Calculated properties

La2Rh3 [Fdd2] | DFT (r2SCAN) | ε′(633 nm): 2.4 | ε″(633 nm): 26